| Formula | System | Method | Remark | d_avg of the bonds involved in the stretching mode [Å] |
|---|---|---|---|---|
| a-SiO2 with 4.1 surface OH sites per nm² | band of the Si-O stretch of OH bonded to Si (mixed with the motion of the slab's own bonds; the higher in wavenumber of 2 such; one mode per cell) at the reacting site before the step O-H* + SiCl4 → O-SiCl3* + HCl, 1.5 nm² supercell | rev-vdW-DF2 | one small patch, and a learned potential made the glass | 1.634 |